DFT results

| crystal | system | functional | remark | total energy minus that of the polar structure [meV per 5-atom cell] |
|---|---|---|---|---|
| α-In2Se3-type AlInS3 QL, atomic order S-Al-S-In-S (bottom first) | the polar form is the one with its fourfold metal below, in a form with sixfold metals and the middle anion centred (AbCaB), on its own relaxed lattice | r2SCAN+rVV10 | not checked against measurements | 258.31 |
| an α-In2Se3-type monolayer of Al2O3 | in a form with sixfold metals and the middle anion off-centre, on its own relaxed lattice | DFT-r2SCAN | not checked against measurements | -36.57 |
| an α-In2Se3-type monolayer of Ga2S2Se (S-Ga-Se-Ga-S from the bottom) | in a form with sixfold metals and the middle anion off-centre, on the polar form's lattice | DFT (LDA) | not checked against measurements; the gap closes away from the polar form, so it's sensitive to the k-mesh | 57.14 |
| AlGaSeTe2 monolayer of the α-In2Se3 structure type, stacked Te-Al-Se-Ga-Te upward from the bottom | the polar form is the one with its fourfold metal below, in a form with one fourfold metal, as in the polar form, but sheared, on the polar form's lattice | r2SCAN+rVV10 | not checked against measurements; the gap closes away from the polar form, so it's sensitive to the k-mesh; the polar form is unstable | -3.77 |